First-principles data

DD-PBE0 run on +2 charge state of the peroxide created when holes self-trap in amorphous InGaZnO4 with its density lowered to 4.75 g/cm³, on atoms within a few Å of an O site at the VBM, initially bonded to Zn (1.92 Å), Zn (1.94 Å) and In (2.12 Å) (remark: a learned potential made the glass; not checked against measurements, and a related check on crystals missed; a single hole may be bound too weakly; one site in one model; includes a lasting rearrangement of the glass) finished: effective correlation energy U = -0.62 eV